DFT results

Crystal; Space group; Method; Absorption cross section per unit volume of a small sphere in water from 400 to 700 nm [μm²/μm³]; Absorption cross section per unit volume of a small sphere in water from 700 to 1350 nm [μm²/μm³]
Ag₂Ca₃Ga₇; R3̄m; r²SCAN; 16; 3.7
Cu₅In; Cmmm; r²SCAN; 27; 0.68
Al₅AuIrLa; Imm2; r²SCAN; 15; 5.3
BFe₂Ga₂Y; P4/mmm; r²SCAN; 15; 7.0
Pd₅Sc₆; Cmmm; r²SCAN; 30; 5.8
NiScZn₅; P4/mmm; r²SCAN; 20; 4.6
As₄La₈PSe₃; R3̄m; r2SCAN+rVV10; 9.2; 16
GePd₇; Fm3̄m; r²SCAN; 15; 3.3
CuO₆Pt₃; Cmmm; r2SCAN+U; 8.2; 1.8
Bi₃Pd₁₂Zr; P4/mmm; r²SCAN; 13; 4.0
Ru2Rh3Pt; Cmcm; r²SCAN; 6.6; 1.4
Pd7AgP2; I4/mmm; r²SCAN; 19; 5.6
AlRu₅Sc₂Si₂; P4/mbm; r²SCAN; 11; 7.7
AsTeTh; P4/nmm; r2SCAN+rVV10; 8.2; 12
ErGeTi; P4/nmm; r²SCAN; 14; 5.5
MgRhSn2; Cmcm; r²SCAN; 14; 5.0
NbRu₃Ti₂; P4/mmm; r²SCAN; 6.6; 3.9
CoGa₂Ir₂Mn₂V; P4̄m2; r²SCAN; 9.7; 5.5
Cr₂VW₃; P4/mmm; r²SCAN; 9.1; 4.0
AlAuPd₅; P4/mmm; r²SCAN; 20; 5.2
N₈NbY₃Zr₃; R3̄m; r²SCAN; 6.5; 26
YBi; P63/mmc; r2SCAN+rVV10; 12; 4.9
AlCo₃Si₅; C2/c; r²SCAN; 21; 7.6
TiNbPt2; P4/mmm; r²SCAN; 13; 4.0